Simulation summary

Fe$_{2}$O$_{3}$ (diiron trioxide) in #61 by r2SCAN -> theoretical minimum direct band gap 1.33 eV; vs measured: Fe2O3 (corundum, R-3c): smallest direct gap = 2.58 eV (photoelectrochemical spectral response)
K$_{8}$SiTe$_{3}$F$_{6}$ in #221 by HSE06 -> theoretical minimum direct band gap 3.23 eV, theoretical E$_{g}$ (with SOC) 2.96 eV, theoretical density 2.54 g cm⁻³, formation energy with respect to competing phases -3 meV per atom
Ruddlesden-Popper Ca$_{4}$Ti$_{3}$O$_{10}$ by HSE06 -> theoretical minimum direct band gap 4.10 eV, theoretical density 3.90 g cm⁻³, formation energy with respect to competing phases 17 meV per atom
LiBe$_{2}$BO$_{4}$ in #31 by HSE06 -> theoretical minimum direct band gap 9.91 eV, theoretical density 2.98 g cm⁻³, formation energy with respect to competing phases 7 meV per atom
LiZn2InO4 in I4/mmm by HSE06 -> theoretical minimum direct band gap 3.88 eV
NaGdAg3Ir3(SO4)8 in C2 by HSE06 -> theoretical minimum direct band gap 3.38 eV
SnWO4 in Pnna by HSE06 -> theoretical minimum direct band gap 1.99 eV, theoretical E$_{g}$ (with SOC) 1.88 eV; vs measured: band gap = 1.7 eV (α (orthorhombic), indirect, approximate); SnWO4 (β, P213): optical gap = 2.91 eV (powder, microcubes)
CuZn$_{2}$AlS$_{4}$ in #31 by HSE06 -> theoretical minimum direct band gap 3.22 eV
Ba$_{3}$Ge$_{4}$Se in #186 by r2SCAN -> theoretical minimum direct band gap 1.39 eV, theoretical E$_{g}$ (with SOC) 1.15 eV
AlSi2S in P-3m1 by HSE06 -> theoretical minimum direct band gap 1.91 eV, theoretical density 2.14 g cm⁻³, formation energy with respect to competing phases 10 meV per atom
Li2MgC3 in P-4n2 by HSE06 -> theoretical minimum direct band gap 2.97 eV
LiYO$_{2}$ in #194 by HSE06 -> theoretical minimum direct band gap 4.89 eV, theoretical E$_{g}$ (with SOC) 4.86 eV, theoretical density 3.56 g cm⁻³, formation energy with respect to competing phases 100 meV per atom; vs measured: LiYO2 (phase not stated): density = 4.12 g/cm³